DFT results

PBEsol on HSE06 geometries predicts that Be incorporated on the Ga sublattice next to Fe incorporated on the Ga sublattice (Be_{Ga}–Fe_{Ga}) in wurtzite gallium nitride (charge 0, spin 3, about C1 symmetry, nucleus: Ga with 4 N at 1.95 Å, 3.17 Å from the atom with the most spin) (remark: a state with opposed spins is lower; not HSE06's ground state; not a gapped ground state in this method; the isotropic part lacks core polarization) has an isotropic ⁶⁹Ga hyperfine coupling a of 8.31 MHz and an axial ⁶⁹Ga hyperfine coupling b (A∥ = a + 2b) of 1.06 MHz.
transition-state theory on PBEsol with r²SCAN+rVV10's prefactor gives a single Ta adatom on Mo(211) (remark: the same calculation in r2SCAN+rVV10 missed its lab check on barriers; the prefactor is assumed, and may be tenfold off) a rate per path of exchange with a surface atom (25 °C) of 4.2e-10 s⁻¹, a rate per path of exchange with a surface atom (100 °C) of 9.5e-06 s⁻¹, a rate per path of exchange with a surface atom (250 °C) of 0.87 s⁻¹ and a rate per path of exchange with a surface atom (400 °C) of 490 s⁻¹.
DFT (r2SCAN) predicts that cubic Ru (ruthenium) (Fm3̄m) (under uniaxial strain perpendicular to (100), in-plane lattice parameters fixed) (remark: run without spin, though a magnetic state lies lower at the highest stress; past the first instability in r2SCAN) has a strain energy (at 27% tensile strain) of 910.3 meV/atom, a strain energy (at 30% tensile strain) of 1053.4 meV/atom and a strain energy (at 33% tensile strain) of 1193.1 meV/atom.
RPBE//rev-vdW-DF2 gives the reaction HN(CH3)2* → N(CH3)2* + H* on Al-terminated NiAl(100) an activation barrier from the adsorbed reactant of 0.85 eV and an energy of the transition state relative to the gas-phase reactant of 0.14 eV.
hybrid DFT (HSE06) gives F incorporated on the O sublattice next to Y incorporated on the Zr sublattice (F_{O}–Y_{Zr}) in ordered Hf₀.₅Zr₀.₅O₂ (Pc) (polar orthorhombic phase, Hf and Zr in alternate (001) planes, charge +1, spin 1/2, on the O site with 1 Hf and 2 Zr at a mean 2.11 Å, about C1 symmetry, nucleus: Hf with 7 O at 2.09 to 2.24 Å, 2.12 Å from the atom with the most spin) (remark: a lower, rearranged state exists; the isotropic part lacks core polarization) an isotropic ¹⁷⁷Hf hyperfine coupling a of -18.8 MHz and an axial ¹⁷⁷Hf hyperfine coupling b (A∥ = a + 2b) of -0.63 MHz.
DD-r²SCAN gives B incorporated on the C sublattice next to a C vacancy (B_{C}–V_{C}) in 4H-silicon carbide (C_k–C_k site pair, M(q = +1) = 0 μ_B, M(q = 0) = 1 μ_B) (remark: such values missed their lab check) an emission width at 0 K (electron capture at charge +1) of 0.35 eV and an emission width at 0 K (hole capture at charge 0) of 0.42 eV.
DFT (r2SCAN) gives an In atom (with a share of the trapped electrons; neighbours O at 2.13, 2.13 and 2.18 Å; nearest metal Ga at 2.60 Å; 2.73 Å from the defect) at interstitial H (charge -1; as a hydroxyl; nearest metals In at 2.7 Å, In at 2.7 Å, In at 2.7 Å, In at 2.8 Å and Ga at 3.1 Å) in a-InGaZnO (In:Ga:Zn = 3:1:1) (remark: a learned potential made the glass; metals trap two of the electrons, and in HSE06 such forms are almost never as stable as charge +1; includes a lasting rearrangement of the glass) a gain of s electrons in the atom's sphere (relative to the same atom without the defect) of 0.16.
LAK on r²SCAN geometries gives a Ga atom (with a share of the trapped electrons; neighbours O at 1.88, 1.90 and 1.91 Å; nearest metal In at 2.68 Å; 1.76 Å from the defect) at an O vacancy (charge 0; the missing O was bonded to 1 In, 2 Ga and 1 Zn; nearest metals Ga at 1.8 Å, In at 1.8 Å, Zn at 2.5 Å, Ga at 2.5 Å and Ga at 3.5 Å) in a-InGaZnO (In:Ga:Zn = 3:2:1) (remark: such values missed their lab check; a learned potential made the glass) a quadrupole coupling C_Q of ⁷¹Ga of -15.7 MHz and a field-gradient asymmetry η of 0.39.
DFT (r2SCAN) predicts that amorphous Hf₄₁Si₁₁N₄₈ with one added Sn atom (initially placed in the largest voids and relaxed, averaged over sites) (remark: a learned potential made the glass) has a Bader charge of Sn (at the easiest hop's saddle) of -0.50 e, a Bader volume of Sn (at the easiest hop's saddle) of 29.2 Å³, a magnetic moment of Sn (at the easiest hop's saddle) of 0 μB and a distance from Sn to its nearest atom (at the easiest hop's saddle) of 2.34 Å.
r²SCAN+rVV10 on rev-vdW-DF2 geometries predicts that an ordered monolayer of the alkyne C12H5F17 (R-C≡CH → RCC* + ½ H2, R = 1H,1H,2H,2H-perfluorodecyl) on (111) face of bare nickel (3.21 molecules per square nanometre, with 1 in the computational cell) (remark: this kind of calculation missed its lab check; such changes were mostly too negative) has a change in work function on coating of 0.11 eV.
rev-vdW-DF2 with HSE06 band edges gives Pt in an interstitial position (Ptᵢ) in alpha-quartz germanium dioxide (P3₁21) (atoms exchanged with reservoirs of the pure elements) (remark: a lower state may be missing; an unsure finite-size correction; not checked against measurements) a formation energy with Fermi level in mid gap of 2.92 eV and a most stable charge with Fermi level in mid gap of 2 e.
r²SCAN ΔSCF on r²SCAN+rVV10 geometries predicts that a surface Zr atom (bonded to 6 O, and to O of the adsorbate; 1.6 Å below the adsorbate-free surface's top heavy atom) beside intact adsorbed MeCHO on hydroxylated monoclinic ZrO₂ (1̄11) facet with 4.5 μ-OH groups per nm² (coverage 0.75 × 10¹⁴ cm⁻²) (remark: its lab check passed, but had no case like this; a bond of the surface opens; less sure for a transition metal in a compound) has a core-level Zr 3d5/2 binding-energy shift (relative to the substrate's own line) of -0.05 eV, an initial-state part of the Zr 3d5/2 shift (relative to the substrate's own line) of -0.15 eV and a final-state (screening) part of the Zr 3d5/2 shift (relative to the substrate's own line) of 0.10 eV.
DD-PBE0 predicts that oxygen vacancy in amorphous indium–gallium–zinc oxide (In:Ga:Zn atomic ratio 3:1:2) (24 sampled electron trap sites, EF at the CBM) (remark: a learned potential made the glass; not checked against measurements) has a share of sites whose stable charge is 0 of 67 % and a share of sites whose stable charge is +2 of 33 %.
DFT (r2SCAN) gives an O atom (bonded to 3 Ga at 1.88 to 1.92 Å) in amorphous GaZnO_x (Ga/Zn = 2/1) (defect-free, melt-quenched sample 6) (remark: such values missed their lab check; a learned potential made the glass) a quadrupole coupling C_Q of ¹⁷O of 6.08 MHz and a field-gradient asymmetry η of 0.19.
harmonic transition-state theory on r²SCAN+rVV10//rev-vdW-DF2 gives the reaction Ru(acac)3* → Ru(CH3C(O)CC(CH3)O)(acac)2* + H* on Al-terminated RuAl(100) precovered with 14.9 Al per nm² (1.61 nm² cell, acac: acetylacetonate) (remark: the same calculation in rev-vdW-DF2 missed its lab check on clean surfaces' barriers; the barrier may be far too high, as the path may not begin at the reactant's lowest pose; the layer is metastable; the barrier may be too low, as DFT didn't follow the whole path; may be too fast, as any rise to the separated fragments isn't counted) a log10 of the forward rate constant in s⁻¹ (200 °C) of -1.4, a log10 of the forward rate constant in s⁻¹ (300 °C) of 1.3, a log10 of the forward rate constant in s⁻¹ (400 °C) of 3.2 and a log10 of the reaction probability per collision from the gas (300 °C) of 0.0.
HSE06 ΔSCF on r²SCAN+rVV10 geometries gives a surface Hf atom (bonded to 6 O, and to F of the adsorbate; 1.1 Å below the adsorbate-free surface's top heavy atom) beside intact adsorbed ClF3 on bare monoclinic HfO2(-111) (coverage 0.76 per nm²) (remark: its lab check passed, but had no case like this; at best metastable, as a reacted form is lower; less sure for a transition metal in a compound) a core-level Hf 4f7/2 binding-energy shift (relative to the substrate's own line) of 0.31 eV.